When tetragonal MoHf₂Mg (P4/mmm) is calculated with DFT-r2SCAN, the shortest Hf–Mo bond length is 2.84 Å and the shortest Mg–Hf bond length is 3.12 Å.
We ran DFT-r2SCAN on ATO-type aluminium orthophosphate and found that its distance to the convex hull is 15 meV per atom, its crystal binding energy relative to isolated atoms is 5.90 eV/atom and its density ρ is 1.93 g cm⁻³. Experimentally, AlPO4 (phase not stated) has a density of 2.59 g/cm³ (288 to 298 K).
We ran r2SCAN+rVV10 shifted to the HSE06 gap on triclinic C₂₄H₃₀Cl₂N₆Pd (P1̄) and found that its long-wavelength limit of the optical refractive index n∞ is 1.73, its ion-clamped dielectric constant is 2.98, its n(589 nm) is 1.76, its birefringence in the long-wavelength limit is 0.132, its refractive-index anisotropy at 589 nm is 0.143 and its V-number is 32.
We ran DFT-r2SCAN on CrV2Te4 (Cm) and found that its magnetization is 0.54 T and its spin polarization ratio at the Fermi level is 95 %.
We ran DFT-r2SCAN on trigonal ordered Ba₀.₅Ca₀.₅PdIn (P3̄m1) and found that its interband imaginary permittivity ε″ at 0.5 eV is 46, its interband imaginary permittivity ε″ at 0.75 eV is 36, its interband imaginary permittivity ε″ at 1 eV is 26, its interband imaginary permittivity ε″ at 1.25 eV is 17, its interband imaginary permittivity ε″ at 1.5 eV is 18 and its interband imaginary permittivity ε″ at 2 eV is 11.
We ran DFT-r2SCAN on Cu6Ga6Sn (Immm) and found that its shortest Cu–Cu bond length is 2.53 Å, its shortest Cu–Ga bond length is 2.55 Å, its shortest Ga–Ga bond length is 2.58 Å and its shortest Ga–Sn bond length is 2.99 Å.
When orthorhombic Mn₄Ac₂Ba₂O₁₁ (Cmmm) is calculated with r2SCAN+U shifted to the HSE06 gap, the long-wavelength limit of the optical refractive index n∞ is 2.34, the ion-clamped dielectric constant is 5.47, the n(589 nm) is 2.63, the birefringence in the long-wavelength limit is 0.091, the refractive-index anisotropy at 589 nm is 0.189 and the direct optical absorption onset E_onset at 1 μm⁻¹ is 2.36 eV.
We ran r2SCAN+U on triclinic vanadium disulfate (V(SO₄)₂) (P1) and found that its density-of-states mass of conduction electrons is 5.0 mₑ, its effective density of states in the conduction band at 300 K is 2.8e+20 cm⁻³, its ΔE to next CB (same spin) is 0.02 eV, its opposite-spin CB edge relative to the overall CB minimum is 0.91 eV, its effective mass of holes is 38 mₑ and its m*_DOS,h is 9.8 mₑ.
When orthorhombic TaRh₂Si (Cmcm) is calculated with DFT-r2SCAN, the principal component of the electric field gradient at the rhodium site is 4.98 ×10²¹ V/m², the EFG asymmetry parameter η at the Rh site is 0.34, the principal component of the electric field gradient at the tantalum site is 4.90 ×10²¹ V/m², the EFG asymmetry parameter η at the Ta site is 0.77, the magnitude of CQ(Ta) is 376 MHz and the highest Ta NQR frequency is 75.4 MHz.
We ran r2SCAN + SOC on Au2In2SeS3 (C2) and found that its valence-band spin splitting is 110 meV, its conduction-band spin splitting is 13 meV and its coefficient α of the linear-in-k spin splitting in the conduction band is 0.70 eV Å.
We ran DFT-r2SCAN on tetragonal NiLa₂CaBa (P4/mmm) and found that its Ba 5p electron count per atom (filled states) is 5.9, its occupied Ba 5p band center relative to the Fermi level is -14.37 eV, its La 5d electron count per atom (filled states) is 2.5, its occupied La 5d band center relative to the Fermi level is -1.28 eV, its La 4f electron count per atom (filled states) is 0.1 and its occupied La 4f band center relative to the Fermi level is -1.37 eV.
We ran DFT-r2SCAN on tetragonal chromium monoboride (I4₁/amd) and found that its shortest B–B bond length is 1.77 Å and its shortest Cr–B bond length is 2.15 Å.
When Ca3DySb3 (Cc) is calculated with r2SCAN+rVV10 shifted to the HSE06 gap, the refractive index at 589 nm nearly normal to the ab plane is 3.81, the refractive index for 589 nm light polarised parallel to the b-axis is 3.89 and the n (λ = 589 nm, E at 10° to a) is 3.95.
We ran DFT-r2SCAN on tetragonal Ga₃PdLaGe (I4mm) and found that its G-modulus is 35.2 GPa, its elastic modulus is 92.1 GPa, its Poisson coefficient is 0.31, its density ρ is 7.23 g cm⁻³, its K is 79.1 GPa and its universal elastic anisotropy index is 0.41.
We ran r2SCAN+rVV10 on tetragonal Os₂K₄OCl₁₀ (I4/mmm) and found that its energy separation ΔE to the next valence band is 0.00 eV.
We ran DFT-r2SCAN on ZnBeS2 (Pmn21) and found that its energy separation ΔE to the next valence band is 0.13 eV.
When orthorhombic CoY₂P (Amm2) is calculated with DFT-r2SCAN, the plasma frequency ωp is 2.61 eV, the root-mean-square Fermi velocity is 3.29 ×10⁵ m/s, the resistivity–mean free path product (ρλ) is 24.4 ×10⁻¹⁶ Ω m², the plasma frequency along the direction where it is lowest is 2.16 eV, the largest principal plasma frequency is 3.09 eV and the ρλ product along the best axis is 17.9 ×10⁻¹⁶ Ω m².
We ran DFT-r2SCAN on Sr2Pt4In3Bi (P-4m2) and found that its unscreened plasma energy of the conduction electrons is 4.09 eV, its minimum Drude plasma frequency over polarization directions is 2.19 eV, its position of the lowest plasmon resonance is 10.85 eV, its plasmonic quality factor −ε1/ε2 at 633 nm is 0.92, its αs (opaque sample) is 34 % and its visible light transmittance of a 10 nm film is 39 %.
We ran r2SCAN+U+rVV10 on monoclinic FeBa₂Cl₆ (P2₁/c) and found that its VB1–VB2 splitting in the spin channel of the VBM is 0.57 eV.
We ran DFT-r2SCAN on tetragonal ordered Ta₀.₆₂₅Nb₀.₃₇₅ (P4/mmm) and found that its plasma frequency ωp is 8.04 eV, its root-mean-square Fermi velocity is 5.88 ×10⁵ m/s, its resistivity–mean free path product (ρλ) is 4.71 ×10⁻¹⁶ Ω m², its plasma frequency along the direction where it is lowest is 7.50 eV, its largest principal plasma frequency is 8.30 eV and its ρλ product along the best axis is 4.32 ×10⁻¹⁶ Ω m².
When tetragonal PdNi₃La₂Sb₄ (P4̄m2) is calculated with DFT-r2SCAN, the mean La Bader volume is 22.3 Å^3, the mean Ni Bader volume is 15.5 Å^3, the mean Pd Bader volume is 20.1 Å^3 and the mean Sb Bader volume is 24.4 Å^3.
We ran r2SCAN+U+rVV10 on orthorhombic MnTl₂NaCl₅ (Cmc2₁) and found that its magnetization M is 0.0 μB per atom.
We ran r2SCAN+rVV10 on trigonal AlAgCs₂Cl₆ (P3̄m1) and found that its energy separation ΔE to the next valence band is 0.00 eV.
When monoclinic CdCsSbS₃ (P2₁/m) is calculated with r2SCAN+rVV10, the Cs 5p electron count per atom (filled states) is 6.0, the mean energy of the filled cesium 5p states measured from the valence band edge is -7.85 eV, the Cd 4d electron count per atom (filled states) is 10, the mean energy of the filled cadmium 4d states measured from the valence band edge is -7.59 eV, the Sb 5s electron count per atom (filled states) is 1.9 and the mean energy of the filled antimony 5s states measured from the valence band edge is -7.70 eV.
When tetragonal Ga₂ZnAgLa (I4̄m2) is calculated with DFT-r2SCAN, the CIE L* is 77, the CIELAB a* is 0.00, the CIE 1976 b* coordinate is -1 and the chroma (C*ab) is 1.
When orthorhombic Sn₆Fe₄Ca (Fmm2) is calculated with DFT-r2SCAN, the Fe 3d electron count per atom (filled states) is 6.9, the occupied Fe 3d band center relative to the Fermi level is -2.64 eV, the Sn 5s electron count per atom (filled states) is 1.6, the occupied Sn 5s band center relative to the Fermi level is -7.58 eV, the Sn 5p electron count per atom (filled states) is 2.8 and the occupied Sn 5p band center relative to the Fermi level is -3.38 eV.
We ran r2SCAN+U on Sr7Mn4O12 (P21/c) and found that its density-of-states mass of conduction electrons is 2.4 mₑ, its effective density of states in the conduction band at 300 K is 9.1e+19 cm⁻³, its ΔE to next CB (same spin) is 0.05 eV, its effective mass of holes is 3.5 mₑ, its m*_DOS,h is 4.1 mₑ and its effective density of states in the valence band at 300 K is 2.1e+20 cm⁻³.
When orthorhombic Ag₉Mg₃La₂ (C222) is calculated with DFT-r2SCAN, the shortest Ag–Ag bond length is 2.78 Å, the shortest Mg–Ag bond length is 2.78 Å, the shortest Mg–Mg bond length is 2.78 Å and the shortest La–Ag bond length is 3.11 Å.
When trigonal RbGaSe₂O₈ (P3̄) is calculated with DFT-r2SCAN, the cell volume per atom is 15 Å^3/atom.
When monoclinic Ti₂AlCs₃O₇ (C2/c) is calculated with DFT-HSE06, the theoretical Eg (direct) is 6.03 eV and the theoretical band gap with SOC is 5.91 eV.
When rhombohedral SnAgNa₂Cl₆ (R3) is calculated with r2SCAN+rVV10, the Ag 4d electron count per atom (filled states) is 9.8, the occupied Ag 4d band center relative to the Fermi level is -3.12 eV, the Sn 5s electron count per atom (filled states) is 1.6, the occupied Sn 5s band center relative to the Fermi level is -6.16 eV, the Sn 5p electron count per atom (filled states) is 1.5 and the Cl 3p electron count per atom (filled states) is 5.5.
We ran DFT-r2SCAN on Sr3Mn2Sn7 (Cmmm) and found that its maximum integrated spin magnetization within an atomic sphere is 3.83 μ_B.